Simulation summary

HSE06 ΔSCF on r2SCAN geometries run on monoclinic InGaZnO4 [P2/m], oxygen vacancy defect paired with an oxygen vacancy defect, Ga and Zn ordered in rows, charge 0, on the O site with 2 Ga at 1.88 to 2.15 Å and 2 Zn at 1.97 Å, atom: O with 2 Ga at 1.92 to 1.95 Å and 2 Zn at 2.03 to 2.25 Å, 2.6 Å from the defect (remark: such values missed their lab check) finished: O 1s binding energy shift with respect to the corresponding site in the pristine bulk = -0.17 eV, O 1s core-level binding energy shift relative to the average over O sites in the perfect crystal = 0.10 eV
r2SCAN ΔSCF on r2SCAN+rVV10 geometries run on low-cristobalite SiO2 (101) facet terminated by single silanols at 4.9/nm², O atom (in C2H8GaHfO3; bonded to H, Hf and Ga) of the adsorbed product of the step Hf-O-H* + GaMe3 → Hf-O-GaMe2* + CH4 (earlier: HfCl4 binds at O-H and loses Cl as HCl, then H2O replaces the grafted group's Cl with OH, releasing HCl (three times)), coverage 0.61 per nm² (remark: not checked against measurements; the product may have lower forms) finished: oxygen 1s core-electron binding energy shift (ΔCEBE) from O bonded to 2 H in gaseous H2O = -1.63 eV, initial-state contribution to the oxygen 1s chemical shift from oxygen with 2 bonded hydrogen neighbours in H2O vapour = 0.89 eV, final-state contribution to the O 1s core-level shift relative to O bonded to 2 H in gas-phase H2O = -2.52 eV